Simulation summary

- Ti2CN (space group R-3m, rhombohedral), (11-20)-oriented surface, 6.0 Å thick: DFT (r2SCAN) (remark: doubtful: the k-mesh, or the interpolation on it, may be too coarse) N(E) within ~0.2 eV of E_F 0.456 states/eV per atom
- rutile VO2 (space group P42/mnm), (100) surface, 6.9 Å film: DFT (PBE) N(E) within ~0.2 eV of E_F 0.399 states/eV per atom, spin polarization around the Fermi energy 99.51 %, maximum local spin moment 1.113 μ_B
- CoNiSi2 (space group Pmc21, orthorhombic), (0 1 0)-oriented surface, 11.5 Å thick: DFT (PBEsol) N(E) within ~0.2 eV of E_F 0.499 states/eV per atom
- φ-AgIn2, (1 0 1)-oriented surface, 8.9 Å thick: PW91 (remark: doubtful) N(E) within ~0.2 eV of E_F 0.353 states/eV per atom
- B2 RuAl, (1 1 0)-oriented surface, 16.8 Å thick: r2SCAN+rVV10 N(E) within ~0.2 eV of E_F 0.828 states/eV per atom
- AgCu (space group P3m1), (11-20) surface, 5.5 Å film: DFT (r2SCAN) N(E) within ~0.2 eV of E_F 0.343 states/eV per atom
- TiSi, (100) slab, approximately 11 Å thick: DFT (PBEsol) (remark: doubtful) N(E) within ~0.2 eV of E_F 0.642 states/eV per atom
- MgLiSn (space group F-43m, cubic), (1 1 0)-oriented surface, 11.2 Å thick: DFT-LDA N(E) within ~0.2 eV of E_F 0.419 states/eV per atom